Crystal  Space group  Case  Functional  Result
(010)-oriented AgAl3 surface  P2/c, monoclinic  11.5 Å slab  PET-OMAD-S (machine-learned potential)  surface energy 0.9 J/m2
HfTiN2  P-6m2, hexagonal  -  DFT (PBEsol)  elastic constant C13 130.4 GPa; elastic constant C33 607.6 GPa; elastic constant C44 109.1 GPa; Poisson's ratio (Hill average) 0.261; longitudinal speed of sound in a polycrystal 6.966 km/s; transverse speed of sound in a polycrystal 3.962 km/s